[HSE06] Ta5Sn in Cmmm: N(E) within ~0.2 eV of E_F = 0.452 states/eV per atom
[optB88-vdW] YRhCuZn in F-43m, with the lattice vectors of YRhPdZn: N(E) within ~0.2 eV of E_F = 0.577 states/eV per atom, Fermi-surface average of v_F = 5.632 10⁵ m/s
[HSE03+SOC] YAgAl in P-62m, with the lattice vectors of YCuAl: N(E) within ~0.2 eV of E_F = 0.359 states/eV per atom
[SCAN] YScNb2Ge2 in P4mm: N(E) within ~0.2 eV of E_F = 1.009 states/eV per atom
[rVV10] HfVSe3Te in P3m1, with the lattice vectors of HfSnSe3Te: N(E) within ~0.2 eV of E_F = 0.750 states/eV per atom, electron spin polarization in an energy window around E_F = 75.60 %, maximum site-projected spin moment = 1.545 Bohr magnetons
[AM05] HfTi2Ga3 in P-3m1: N(E) within ~0.2 eV of E_F = 0.944 states/eV per atom
[r2SCAN+rVV10] TiVNi in I4mm: N(E) within ~0.2 eV of E_F = 1.015 states/eV per atom, Fermi-surface average of v_F = 2.456 10⁵ m/s, polarization-averaged intraband plasma energy = 4.279 eV, unscreened plasma energy in the basal plane = 4.063 eV, Drude ħω_p (c-axis component) = 4.681 eV, product of resistivity and electron mean free path, averaged over directions = 8.671 10⁻¹⁶ Ω m²
[HSE06] Y2NS in P6_3/mmc, with the lattice vectors of Sc2NS: N(E) within ~0.2 eV of E_F = 0.256 states/eV per atom
[PBEsol] ordered AuNiAs0.5P0.5 in P4mm: N(E) within ~0.2 eV of E_F = 0.582 states/eV per atom, polarization-averaged intraband plasma energy = 5.485 eV, unscreened plasma energy in the basal plane = 5.696 eV, Drude ħω_p (c-axis component) = 5.035 eV, product of resistivity and electron mean free path, averaged over directions = 9.435 10⁻¹⁶ Ω m², basal-plane resistivity scaling figure of merit (ρ_0λ) = 8.880 10⁻¹⁶ Ω m²
[MS-PBEl] LaMn2AlGaSi in P4mm (remark: doubtful: it relaxed to a cell whose proportions differ from the given one's by over 8%): N(E) within ~0.2 eV of E_F = 0.444 states/eV per atom, electron spin polarization in an energy window around E_F = 9.45 %, maximum site-projected spin moment = 3.052 Bohr magnetons
[r²SCAN] TiPdP in P-62m, on the lattice of ScPdP: N(E) within ~0.2 eV of E_F = 0.904 states/eV per atom
[mBEEF] nickel diselenide in P-3m1: N(E) within ~0.2 eV of E_F = 0.427 states/eV per atom, Fermi-surface average of v_F = 4.766 10⁵ m/s
[SCAN+rVV10] MgLu3O in Pm-3m, under biaxial strain of +3% in the (111) plane, other dimensions fixed: N(E) within ~0.2 eV of E_F = 0.536 states/eV per atom, elastic strain energy = 19.64 meV per atom, mean in-plane stress (negative in compression) = 5.330 GPa
[LDA] PtIr2 in P-3m1: N(E) within ~0.2 eV of E_F = 1.097 states/eV per atom, Fermi-surface average of v_F = 5.012 10⁵ m/s
[r2SCAN+D3(BJ)+SOC] BiIn2SbTe6 in Cm: N(E) within ~0.2 eV of E_F = 0.096 states/eV per atom
[r2SCAN+SOC] CsCl-type CoSi in Pm-3m, -2.25% biaxial strain in the (001) plane: N(E) within ~0.2 eV of E_F = 0.443 states/eV per atom, maximum site-projected spin moment = 0.797 Bohr magnetons, maximum on-site orbital magnetic moment (absolute value) = 0.014 Bohr magnetons
[LDA] Zr4ZnSiC2 in P-6m2: N(E) within ~0.2 eV of E_F = 0.585 states/eV per atom
[PBEsol] ordered Cd2PtIn0.5Al0.5 in P-6m2: N(E) within ~0.2 eV of E_F = 0.215 states/eV per atom, Hill-averaged shear modulus G_H = 42.61 GPa, Hill Young's modulus E_H = 113.5 GPa, second-order elastic constant C11 = 181.6 GPa, second-order elastic constant C12 = 109.0 GPa, second-order elastic constant C13 = 63.25 GPa
[PBEsol] B2 PdIn, [111] axis strained uniaxially by +1.5%: N(E) within ~0.2 eV of E_F = 0.352 states/eV per atom, Fermi-surface average of v_F = 9.916 10⁵ m/s, elastic strain energy = 1.545 meV per atom, uniaxial stress (+ tensile, − compressive) = 2.126 GPa
[optB86b-vdW] Ca2PbSb2 in Immm: N(E) within ~0.2 eV of E_F = 0.382 states/eV per atom
[LDA] Ta2Pb in I4/mmm, under biaxial strain of -3.6% in the (110) plane: N(E) within ~0.2 eV of E_F = 0.395 states/eV per atom, Fermi-surface average of v_F = 5.190 10⁵ m/s, elastic strain energy = 59.11 meV per atom, mean in-plane stress (negative in compression) = -15.03 GPa
[HSE06] Ca2Li3 in P-3m1: N(E) within ~0.2 eV of E_F = 0.448 states/eV per atom
[r²SCAN] AgBPbO4 in I-4, with the lattice vectors of AgBGeO4: N(E) within ~0.2 eV of E_F = 0.205 states/eV per atom
[r²SCAN] LaYGe2 in Amm2: N(E) within ~0.2 eV of E_F = 0.623 states/eV per atom, Fermi-surface average of v_F = 3.700 10⁵ m/s, polarization-averaged intraband plasma energy = 3.222 eV, product of resistivity and electron mean free path, averaged over directions = 20.70 10⁻¹⁶ Ω m²
[optB86b-vdW] PtZnSi in P4/nmm: N(E) within ~0.2 eV of E_F = 0.359 states/eV per atom
[PBEsol+SOC] GdIr2Ga2 in I4/mmm, [001] axis strained uniaxially by +2%: N(E) within ~0.2 eV of E_F = 0.600 states/eV per atom, maximum site-projected spin moment = 6.760 Bohr magnetons, maximum on-site orbital magnetic moment (absolute value) = 0.044 Bohr magnetons
[r2SCAN+SOC] BaPdInSi2 in I4mm: N(E) within ~0.2 eV of E_F = 0.325 states/eV per atom
[HSE06] TiAuB in Cmcm: N(E) within ~0.2 eV of E_F = 0.266 states/eV per atom
[AM05] BaSbAs in P3m1: N(E) within ~0.2 eV of E_F = 0.206 states/eV per atom
[MS-B86bl] MoNiAl2 in P4mm: N(E) within ~0.2 eV of E_F = 0.501 states/eV per atom, Fermi-surface average of v_F = 4.320 10⁵ m/s
[PBEsol+D3(BJ)] CaGaP in P4/nmm: N(E) within ~0.2 eV of E_F = 0.258 states/eV per atom
[LDA] CoPt3Al4 in R3, under an applied pressure of 4.5 GPa: N(E) within ~0.2 eV of E_F = 0.593 states/eV per atom